Calculations on LiRh3 in Imm2 with r2SCAN yield a plasma energy (a) of 8.2 eV, a plasma energy (b) of 5.0 eV and a plasma energy (c) of 6.3 eV.

Calculations on MoI3 in P63/mcm (at 300 K) with r²SCAN+U+rVV10 yield a median speed (heat carriers along the worst direction) of 0.80 km/s and a median lifetime (heat carriers along the worst direction) of 16 ps.

With HSE06+SOC, we obtain for p-type conduction in orthorhombic zinc germanium dinitride in Pna2₁ a Seebeck coefficient at 600 K (doping 1e+18 per cm³) of 698 μV/K, a Seebeck coefficient at 600 K (doping 1e+19 per cm³) of 500 μV/K, a Seebeck coefficient at 600 K (doping 1e+20 per cm³) of 308 μV/K and a Seebeck coefficient at 600 K (doping 1e+21 per cm³) of 143 μV/K.

Calculations on NaSb in P21/c with r²SCAN+SOC (remark: The undoped crystal's own electrons and holes change the coefficient by 10 μV/K or more up to 10¹⁸ per cm³ at 600 K and up to 10¹⁹ at 900 K, and the second set's often at heavier doping and lower temperature too. Those values, of which some even have their sign reversed, hang on the gap, and on giving electrons and holes the same relaxation time. r2SCAN usually makes a gap too narrow. HSE06 gives these bands a gap of 0.89 eV) yield a undoped Seebeck coefficient (best conducting, 600 K) of -199 μV/K, a undoped Seebeck coefficient (best conducting, 900 K) of -230 μV/K, a undoped Seebeck coefficient (second, 600 K) of -261 μV/K, a undoped Seebeck coefficient (second, 900 K) of -75 μV/K, a undoped Seebeck coefficient (third, 600 K) of -254 μV/K and a undoped Seebeck coefficient (third, 900 K) of -193 μV/K.

Calculations on strontium tin selenide (Sr₃SnSe₄) in Pmm2 (at 300 K) with r²SCAN+rVV10 yield a lattice thermal conductivity within one 100 nm grain (a) of 3.3 W/(m K), a lattice thermal conductivity within one 100 nm grain (b) of 1.7 W/(m K) and a lattice thermal conductivity within one 100 nm grain (c) of 2.9 W/(m K).

With r2SCAN, we obtain for samarium orthovanadate (SmVO₄) in I4₁/amd a highest phonon frequency of 962 cm-1, a highest longitudinal phonon frequency at gamma of 960 cm-1, a mean phonon frequency of 381 cm-1, a Debye temperature of the mean phonon frequency of 732 K, a widest phonon gap of 266 cm-1 and a zero point energy of 70.9 meV/atom.

With r2SCAN, we obtain for AgF3 in Pnma a rms displacement along one axis at 298 K (Ag) of 0.087 Å and a rms displacement along one axis at 298 K (F) of 0.142 Å.

Calculations on iridium silicide (Ir₃Si₄) in Pnma (at 300 K) with r2SCAN (remark: metallic, and in good metals electrons carry most of the heat; the lattice part leaves out scattering by electrons, so may be too high) yield a lattice thermal conductivity within one 100 nm grain (a) of 4.2 W/(m K), a lattice thermal conductivity within one 100 nm grain (b) of 6.6 W/(m K) and a lattice thermal conductivity within one 100 nm grain (c) of 5.2 W/(m K).